First-principles data

DFT (PBEsol) run on La1 Mn1 N1 Si1 (P4/nmm), neutral B_i center, 32-site supercell finished: electronic density of states near the Fermi level (within about 0.4 eV) = 0.457 states/eV per atom, spin polarization P close to the Fermi level = 23.39 %, total magnetic moment per cell = 9.041 μB, max. atomic spin moment ms = 1.522 μB
HSE06 hybrid DFT run on Au1 Ge1 Zn1 (F-43m), Hg_Au center, 1 out of 8 finished: electronic density of states near the Fermi level (within about 0.4 eV) = 0.244 states/eV per atom